At the HSE06@PBE level, cubic perovskite CsMgF3 shows a computed smallest direct gap of 9.146 eV.